First-principles data

bare (110) surface of In0.5Ga0.5As, etch step *InCl + HCl(g) → *InCl-Cl + H (on 1 As) (HCl splitting its H-Cl bond; once the site has reacted with 1 HCl), 1.46 nm² cell | RPBE//r2SCAN+rVV10 (remark: not checked against measurements; a higher saddle may lie on the way; other bonds change too; the alloy is an ordered stand-in; the product isn't quite the equation's; the saddle covers only a later part of the step; the saddle covers only part of the step) | reverse barrier: 0.55 eV
aqueous cleavage of the Hf-O bond of Hf(OH)3-OY(OH)2(H2O) (a cluster model of doped or mixed HfO2) by water, 3 further explicit waters, in pure water, hydrolysis | ωB97M-V/SMD//B3LYP-D4 (remark: this method missed its lab check; includes the metal's uptake of water; the metal may hold too few waters; forms with a further bridge, which can be much lower, were left out) | electronic energy change from isolated reactants to the transition state for hafnium–oxygen bond cleavage: -118.5 kJ mol⁻¹ | electronic energy ΔE of the product complex referenced to the free reactants: -122.5 kJ mol⁻¹
zinc-blende SiGe, tantalum-for-silicon substitution, an ordered alloy, charge 0, spin 1/2, about D2d symmetry, nucleus: Si with 4 Ge at 2.40 Å, 3.95 Å from the atom with the most spin, mean of 4 alike | PBEsol on HSE06 geometries | net spin within the atom's Voronoi cell: -0.001 electrons
adsorbed Ir(CH2CH) on Ir(100) | rev-vdW-DF2 (remark: this method missed its lab check) | formation energy (reference species: Ir(s), CH4(g), H2(g)): 1.98 eV
Sr-deficient perovskite SrZrO3 with 1 Sr-site vacancy and 2 Sr-site La per 8 f.u., lowest arrangement found, stress-free, space group Pm, pseudocubic axes a ≤ b ≤ c | PBEsol on r2SCAN+rVV10 geometries (remark: not checked against measurements) | mean La Born charge Z* parallel to a: 3.97 e | mean Born charge of lanthanum in the b direction: 4.21 e | site-averaged BEC of La along c: 3.79 e | mean Sr Born charge Z* parallel to a: 2.48 e | mean Born charge of strontium in the b direction: 2.43 e | site-averaged BEC of Sr along c: 2.63 e
bare GaAs(110) surface, O atom (bonded to O, and to As of the surface) of intact adsorbed O2, coverage 0.74 per nm² | r2SCAN ΔSCF on r2SCAN+rVV10 geometries (remark: not checked against measurements; a bond of the surface opens) | initial-state contribution to the O 1s core-level shift relative to O bonded to 2 H in gas-phase H2O: 2.02 eV
cubic BAs (space group F-43m, no. 216), sulfur-for-arsenic substitution, neutral, 1 unpaired electron, 1e20 defects/cm³ | HSE06 (partly with r2SCAN force constants) + T-matrix and Boltzmann transport (remark: the same calculation in r2SCAN missed its lab check; leaves out scattering by the defect's spin or reorientation; from a small supercell, whose images affect the defect strongly; the force constants are rough) | kL (T = 300 K, boundary scattering length 20 nm): 19.7 W/(m·K) | kL (T = 300 K, boundary scattering length 100 nm): 53.5 W/(m·K) | kL (T = 300 K, boundary scattering length 1000 nm): 104 W/(m·K)
the aqueous cleavage of the Si-O bond of SiH(GeH3)2-OH (a cluster model of SiGe) by acid hydrolysis with H3O⁺, 3 further explicit waters, etchant at 1 mol/L, associative path | ωB97M-V/C-PCM//B3LYP-D4 (remark: this method missed its lab check; a structure keeps a stray imaginary mode; probably too high, as the hydronium must stay beside the bond) | relative Gibbs energy of the post-reaction complex (25 °C, separated reactants as zero): 38.2 kJ mol⁻¹
Si2H6(ads) → SiH3SiH2(ads) + H(ads) on WSi2(112) (tetragonal, Si termination, F precoverage 16.9 nm⁻²), 1.24 nm² cell | harmonic transition-state theory on r2SCAN+rVV10//rev-vdW-DF2 (remark: the same calculation in rev-vdW-DF2 missed its lab check on clean surfaces' barriers; the layer has a lower arrangement that the search missed; the surface itself rearranges; counts from the reactant's rearranged layer; the top may be too high, as its layer is in a higher form than the reactant's; may include a further rebuilding of the surface) | log10 γ (reaction probability per gas-phase collision with the surface, no blocking by the layer, 300 °C): -13.1
reaction 1/2 [Cu(iPr-amd)]2(g) + 2 [AlH(CH3)2]2(g) → CuAl(s) + Al(iPr-amd)(CH3)2(g) + 2 Al(CH3)3(g) + 2 H2(g), iPr-amd: N,N'-diisopropylacetamidinate | ωB97M-V with measured sublimation enthalpies and rev-vdW-DF2's formation energy of the solid (remark: this method missed its lab check) | ΔrH(298 K): -1.27 eV
the transition state of the gas-phase protolysis Ta(CH3O)Cl4 + CH3OH → Ta(CH3O)2Cl3 + HCl, singlet path | ωB97X-D3(BJ) | breaking Ta–Cl bond length: 2.76 Å | Mayer bond order of the breaking Ta–Cl bond: 0.40 | breaking H–O bond length: 1.49 Å | Mayer bond order of the breaking H–O bond: 0.18 | incipient Ta–O bond distance: 1.98 Å | Mayer's bond order for the nascent tantalum-oxygen bond: 0.85
reaction Al(hfac)(CH3)2* → Al(hfac)(CH3)* + CH3* on Rh(100), hfac: hexafluoroacetylacetonate | r2SCAN+rVV10//rev-vdW-DF2 (remark: this method puts whole depositions too far uphill) | surface reaction energy ΔE, each adsorbate in its own cell: -0.61 eV
perovskite BaTiO3 with 1 La_Ba and 1 Li_Ba substitutions in 8 formula units, lowest arrangement found, stress-free, space group P4mm, pseudocubic axes a ≤ b ≤ c | r2SCAN+rVV10 (remark: not checked against measurements; includes local shifts around the defects) | mean polar displacement Δ_Ti along a: 0.000 Å | average b-axis polar displacement of titanium atoms: 0.000 Å | site-averaged Ti polar displacement δc: 0.180 Å
a-InGaZnO (In:Ga:Zn = 3:2:1), Ga atom (neighbours O at 1.81, 1.81, 1.86 and 1.94 Å; nearest metal Zn at 3.11 Å; 3.5 Å from the defect) at an O vacancy (charge +2; the missing O was bonded to 1 In and 2 Ga; nearest metals In at 1.9 Å, Ga at 2.2 Å, Ga at 2.7 Å, Ga at 3.4 Å and Ga at 3.5 Å) | HSE06 on r2SCAN geometries (remark: such values missed their lab check; a learned potential made the glass; includes a lasting rearrangement of the glass) | C_Q(⁷¹Ga): -24.8 MHz | ηQ: 0.67
a-InGaZnO4 (cooling rate 3 K/ps), O atom (bonded to 4 In; 3.84 Å from the defect) at an O vacancy holding one H (charge +1; as H on metal; the missing O was bonded to 2 In and 2 Zn; nearest metals Zn at 1.9 Å, In at 2.0 Å, Zn at 2.3 Å, In at 2.4 Å and Ga at 3.4 Å) | HSE06 on r2SCAN geometries (remark: such values missed their lab check; a learned potential made the glass) | oxygen-17 quadrupolar coupling C_Q: 1.31 MHz
scission of the Si-N bond of Si(NH2)F2-NHSiH3 (a Si3N4 model cluster) by H2PO4⁻ in aqueous solution, 3 further explicit waters, etchant at 1 mol/L, associative path | ωB97M-V/C-PCM//B3LYP-D4 (remark: this method missed its lab check) | ΔG(INT3, adduct) vs. separated reactants at 25 °C: 7.6 kJ mol⁻¹ | ΔG‡ of TS4 measured from the separated reactants at 25 °C (step with 2 H transfers): -0.9 kJ mol⁻¹ | free energy ΔG of the fourth reaction intermediate referenced to infinitely separated reactants (adduct, 25 °C): -51.5 kJ mol⁻¹ | ΔG(TS5, Si-N breaking) at 25 °C relative to separated reactants: -23.2 kJ mol⁻¹ | relative Gibbs energy of the post-reaction complex (25 °C, separated reactants as zero): -52.0 kJ mol⁻¹
amorphous InGaO_x (In/Ga = 1/2), Ga atom (neighbours O at 1.86, 1.89 and 1.92 Å; nearest metal Ga at 3.03 Å; 1.66 Å from the defect) with the most spin in its sphere at an O vacancy with one H 3.7 Å away (charge 0; as H on metal; the missing O was bonded to 3 Ga; the metals nearest to the vacant site are Ga at 1.7 Å, In at 2.2 Å, In at 2.3 Å, In at 3.0 Å and Ga at 3.4 Å) | HSE06 on r2SCAN geometries (remark: a learned potential made the glass; this form is never the stable one in HSE06) | Ns↑ − Ns↓ in the atom's PAW sphere: 0.103 electrons | l = 1 projected spin population in the atom's PAW augmentation sphere: 0.098 electrons | l = 2 spin population in the atom's PAW augmentation sphere: 0.009 electrons
gaseous GeEtCl2, name: dichloro(ethyl)germanium | binary-encounter-Bethe (BEB) theory on G0W0 levels//ωB97X-D3(BJ) (remark: this method missed its lab check) | maximum total electron-impact ionization cross section: 16.4 Å²
*AlF3 → *AlF2 + *F over Pt(111) | rev-vdW-DF2 (remark: this method puts whole depositions too far uphill) | surface reaction energy ΔE, each adsorbate in its own cell: 1.16 eV
bis(cyclopentadienyl)ruthenium adsorbed on a bare Co(0001) slab, coverage 1.19 per nm², intact | r2SCAN+rVV10 (remark: partly dissociated, with a bond stretched by over 18%; at best metastable, as a reacted form is lower in r2SCAN+rVV10) | q_ads (Bader, net): -0.76 e | Δφ upon adsorption: -1.68 eV | magnitude of the net Hirshfeld spin moment on the adsorbate: 0.14 Bohr magnetons
RhAl (space group Pm-3m, no. 221), vacancy-mediated migration of rhenium, on Rh's site, paired with a vacancy of Rh | DFT-r2SCAN | Bader charge on Re at the saddle point: -1.87 e | local magnetic moment on Re in the transition state: 0 Bohr magnetons | transition-state relaxation volume: 2.5 Å^3 | closest Re-Al contact in the saddle-point configuration: 2.39 Å
bare InP(110), recoil ejection of In from the surface, kick 25° from the outward normal at a random open azimuth to the In atom, which has 3 In-P bonds to the surface and lies 0.64 Å below the highest atom, 1.47 nm² cell at 0 K, one trajectory after a recoil of 6.631 eV | r2SCAN molecular dynamics | In rise (t = 162.27 fs): 3.50 Å | In rise (t = 199.83 fs): 4.02 Å | In rise (t = 245.75 fs): 4.54 Å
the gas-phase dissociation ZrF4(NCMe)⁻ (rearranged) → ZrF4⁻ + MeCN, NCMe: acetonitrile | ωB97M-V//ωB97X-D3(BJ) (remark: not checked against measurements; the ion may have a lower form) | fragmentation energy at 0 K: 0.87 eV
TiSi2 (space group Fddd), V migration by the interstitial mechanism, axes a < b < c | DFT-r2SCAN | Bader charge on V at the saddle point: 0.46 e | local magnetic moment on V in the transition state: 0.37 Bohr magnetons | transition-state relaxation volume: 20.4 Å^3 | closest V-Si contact in the saddle-point configuration: 2.29 Å | closest V-Ti contact in the saddle-point configuration: 2.36 Å